Pt₂Ag (space group P-3m1)
functional: r2SCAN
V/N: 15.8 A^3/atom

Nb2Mo2C3 (space group C2/m)
functional: PBEsol
net magnetization: 0.00 Bohr magnetons per atom

NbCrSi (space group P-62m), (11-21) slab
functional: the study of adsorption in HSE06+D4 (starting from r2SCAN's structures)
H adsorption energy (HSE06+D4): -0.91 eV
S adsorption energy (HSE06+D4): -2.63 eV
difference in adsorption energies ΔE_ads(H) − ΔE_ads(S) from D4-corrected HSE06: 1.73 eV

La₃InN (space group Cmcm), (132) slab
functional: r2SCAN
surface energy σ: 0.77 J/m2

Mn5Co3 (space group Cmmm)
functional: r2SCAN
modulus of rigidity (G): 99 GPa
elastic modulus (E): 241 GPa

CsSrH3 (space group Pm-3m)
functional: r2SCAN+rVV10
modulus of rigidity (G): 16 GPa
elastic modulus (E): 39 GPa

Ba₅Sc₆O₁₄ (space group Cmc2₁)
functional: r2SCAN
net magnetization: 0.00 Bohr magnetons per atom

Ni₃Si₂ (space group Cmcm), (010) slab, non-spin-polarized
functional: r2SCAN
workfunction: 4.79 eV